Calculated properties

Compound; Space group; Theory; σ_abs/V for a small spherical nanoparticle in water at λ = 400–700 nm [μm²/μm³]; σ_abs/V for a small spherical nanoparticle in water at λ = 700–1350 nm [μm²/μm³]
Ni4Pt3; No. 139; r2SCAN; 15; 2.7
CoPt3; No. 123; r2SCAN; 12; 2.6
LaPd4In2Sn; R-3m; r2SCAN; 27; 4.5
Zr3NiP2; Pnma; r2SCAN; 14; 5.3
CrIrGa2; Fm-3m; r2SCAN; 14; 7.0
Sr3Pd7Zn2; No. 166; r2SCAN; 19; 5.2
Sr2Cu3ZnAs4; No. 115; r2SCAN; 11; 9.9
MoNi6Ga; P4/mmm; r2SCAN; 11; 2.3
Zr2VNi; No. 123; r2SCAN; 15; 5.2
ErOs2; P63/mmc; r2SCAN; 11; 3.7
CeCoOs; No. 74; r2SCAN; 9.9; 3.2
La2ScCu2; No. 127; r2SCAN; 24; 4.1
La2Mg2Rh4B; No. 139; r2SCAN; 16; 5.9
double perovskite Sr2YIrO6; No. 225; r2SCAN; 8.1; 2.4
Sc2MnSi; No. 38; r2SCAN; 18; 5.1
MgCu8Zn2; No. 71; r2SCAN; 28; 1.1
Pt5InBi; No. 123; r2SCAN; 14; 3.0
V3Ru5; No. 65; r2SCAN; 5.9; 2.3
La3PtSe2; No. 71; r²SCAN+rVV10; 10; 13
TiMoZn6; P4/mmm; r2SCAN; 14; 6.8
La6Ge2AsS3; No. 12; r²SCAN+rVV10; 14; 8.0
Y2PTe; No. 160; r²SCAN+rVV10; 11; 6.4
Mg2Pd6Au; No. 136; r2SCAN; 18; 4.7
Pd12Sn3Te; No. 123; r2SCAN; 14; 3.1
Ba2CaIn3Sn4; No. 115; r2SCAN; 16; 6.4
Zr3NiIrPtAl3; No. 174; r2SCAN; 13; 3.9
C15 ZrZn2; No. 227; r2SCAN; 19; 4.8
Pt5Zn2Ge; No. 55; r2SCAN; 15; 2.5
famatinite Cu3SbS4; -; r2SCAN; 9.4; 7.3
LaCuAu; No. 187; r2SCAN; 28; 3.5
Ta5Sn2Si; I4/mcm; r2SCAN; 13; 4.8
La4GaSiN; No. 63; r2SCAN; 18; 6.4